DFT results

the gas-phase reaction HMe-amd → CH3NC(CH3)NCH2 + H2 (HMe-amd: N,N'-dimethylacetamidine) was studied in rev-vdW-DF2//PBE0-D3(BJ) (remark: the same calculation in ωB97M-V missed its lab check on main-group barriers), where its one-step enthalpy of activation, 298 K equals 271.8 kJ mol⁻¹.
Within r2SCAN, the aluminum-fluorine pair (AlGa–FO) in monoclinic Ga2O3 (charge +1, on the Ga site with 6 O at 1.94 to 2.07 Å and the O site with 3 Ga at 1.84 to 1.94 Å) (remark: such values missed their lab check, which had only other elements) is found to have a Ga 2p XPS binding energy shift from the pristine host (initial-state approximation, one atom 2.6 Å away from the defect center) of 0.80 eV, a Ga 2p XPS binding energy shift from the pristine host (initial-state approximation, one atom 2.7 Å away from the defect center) of 0.96 eV, a Ga 2p XPS binding energy shift from the pristine host (initial-state approximation, one atom 3.7 Å away from the defect center) of 0.32 eV and a Ga 2p XPS binding energy shift from the pristine host (initial-state approximation, one atom 3.8 Å away from the defect center) of 0.35 eV.
an unsupported 6-cation-layer (001) slab cleaved from ferroelectric o-HfO2 (Pca21) (polar axis c, 1×2 cell, with 2 × (OH⁻ added on the positive face and H⁺ added on the negative face), doped with 1 Ti for Hf per 52 Å² cell, dopants in the outermost cation layer at the polarization's positive face) was studied in r2SCAN+rVV10 (remark: not checked against measurements), where its E_sol (from rutile TiO2, releasing m-HfO2) equals -0.760 eV per Ti.
Within r2SCAN+rVV10, ZrO2 + 3.12 at.% Mg (cation basis), orthorhombic Pbca, antipolar, with 1.56% of O sites empty to balance the dopant charge (clamped to the polar phase's (001) plane at +2% biaxial strain, in its own lowest orientation, one quasi-random Zr31MgO63 cell) (remark: not checked against measurements) is found to have a shortest lattice parameter of the pseudocubic cell of 4.955 Å, an intermediate pseudocubic lattice parameter of 5.160 Å and a maximum pseudocubic lattice parameter of 5.367 Å.
An O atom (bonded to 2 In and 2 Zn; 3.19 Å from the defect) at an O vacancy holding one H (charge -1; as H on metal; the missing O was bonded to 2 In and 1 Zn; nearest metals In at 1.6 Å, In at 1.8 Å, Zn at 2.3 Å, In at 3.2 Å and In at 3.3 Å) in amorphous In-Zn oxide (In:Zn = 1:1) was studied in r2SCAN (remark: such values missed their lab check; a learned potential made the glass; the structure isn't a minimum in HSE06; it may ionize in a larger cell; metals trap two of the electrons, and in HSE06 such forms are almost never as stable as charge +1; the sign means little, as η is near 1), where its electric quadrupole coupling constant C_Q of the O-17 nucleus equals 1.90 MHz and its η_Q equals 0.94.
Within ωB97M-V//ωB97X-D3(BJ), the gas-phase dissociation Rh(acac)(C2H4)2 → Rh(acac)(C2H4) + C2H4 (acac: acetylacetonato) (remark: not checked against measurements) is found to have a bond dissociation energy (BDE) at 0 K of 1.63 eV.
Within ωB97X-D3(BJ), gaseous LuOF⁺ (doublet, cation of: fluorooxolutetium) is found to have a zero-point energy E_ZP of 0.090 eV.
Within HSE06, Na on Al's site in CuAu-ordered GaAlAs2 (P-4m2) (an ordered alloy) (remark: may be too deep) is found to have a FWHM at 300 K of the luminescence from electron capture by a centre of charge -1 of 0.28 eV.
A recoiling Si atom in SiGe (F-43m) (bonded to 4 Ge, 144-atom cell at 0 K, kicked about 3° off [111], 3° from pointing at a bonded neighbour, on a line that passes 0.1 Å from the Ge atom 2.4 Å ahead, one trajectory after a recoil of 15.7 eV) was studied in r2SCAN molecular dynamics, where its PE at 3.27 fs, referenced to the perfect lattice equals 1.01 eV, its PE at 5.55 fs, referenced to the perfect lattice equals 3.45 eV, its PE at 8.13 fs, referenced to the perfect lattice equals 8.12 eV, its PE at 11.54 fs, referenced to the perfect lattice equals 12.32 eV, its PE at 17.3 fs, referenced to the perfect lattice equals 4.36 eV and its PE at 25.75 fs, referenced to the perfect lattice equals 1.52 eV.
the aqueous cleavage of the Ge-H bond of GeH3-H by OH⁻ (3 further explicit waters, etchant at 1 mol/L, associative path) was studied in ωB97M-V/SMD//B3LYP-D4 (remark: this method missed its lab check), where its free energy of the pre-reaction complex with respect to the isolated reactants at 25 °C equals 29.6 kJ mol⁻¹, its G(first intermediate, adduct) − G(separated reactants) at 25 °C equals 102.5 kJ mol⁻¹, its G(INT2) − G(separated reactants) at 25 °C (bond broken, new group on the center) equals 109.5 kJ mol⁻¹, its Gibbs free energy change at 25 °C from the isolated reactants to the third transition state (transfer of hydrogen) equals 112.4 kJ mol⁻¹ and its free energy of the product complex with respect to the isolated reactants at 25 °C equals 16.5 kJ mol⁻¹.
Within ωB97M-V//ωB97X-D3(BJ), the gas-phase dissociative ionization e⁻ + AlCl3(NCMe) → AlCl3⁺ + MeCN + 2 e⁻ (NCMe: acetonitrile) (remark: not checked against measurements) is found to have a thermodynamic threshold energy at 0 K of 12.60 eV.
Within r2SCAN+rVV10, wurtzite GaN with B on 8.33% of the cation sites ((0001) film at +2% biaxial strain, one quasi-random Ga44B4N48 cell, uniform polarization reversal through the layered hexagonal structure) is found to have a transition-state cell volume normalised by the number of cation sites of 21.97 Å3, a c/a ratio at the transition state of 1.566 and a calculated band gap E_g (at the transition state) of 2.43 eV.
substitutional N on the O site plus added F near the a-SiO2/a-InGaZnO4 heterointerface (interface model 2) (6.4 Å into the amorphous InGaZnO4 from interface 1) was studied in HISS (remark: one site in one model; a nearby site is lower; a lower state of another sort isn't counted; includes a wider rearrangement of the stack; an unsure charge correction; the same calculation in HSE06 missed its lab check), where its (+4/+3) charge transition level above the VBM of amorphous InGaZnO4 equals 1.59 eV.
Within r2SCAN+rVV10, SiH3(NMe2) adsorbed on fluorinated rutile SnO2(110), with 4.7 terminal F and 4.7 bridging F per nm² (coverage 0.78 per nm², intact) (remark: the gap nearly closes, so it's sensitive to the cell and method; at best metastable, as a reacted form is lower in r2SCAN+rVV10) is found to have a closest nonbonded contact between adsorbate Si and surface F of 2.95 Å, a maximum change in Si–N bond length upon adsorption of 0.061 Å, a maximum change in Si–H bond length upon adsorption of -0.028 Å and a maximum change in C–N bond length upon adsorption of -0.015 Å.
Within LDA, zb-GaN:Sc with Sc on 45.8% of cation sites (stress-free, one quasi-random Ga26Sc22N48 cell) is found to have an a lattice parameter of 4.615 Å.
Mercury on the silicon site (HgSi) in 4H-SiC (on the hexagonal site of Si, net spin 2 μB at charge 0 and 1 μB at charge -1) was studied in HSE06 (remark: such values missed their lab check), where its reorganization energy in charge state 0, from the optimized geometry of charge state -1 equals 0.27 eV, its Huang–Rhys factor on the q = 0 potential energy surface, starting from the q = -1 structure equals 6.4, its 1D effective phonon energy ħΩ, charge 0, 0/-1 CCD equals 33 meV, its reorganization energy in charge state -1, from the optimized geometry of charge state 0 equals 0.29 eV, its Huang–Rhys factor on the q = -1 potential energy surface, starting from the q = 0 structure equals 6.2 and its 1D effective phonon energy ħΩ, charge -1, 0/-1 CCD equals 37 meV.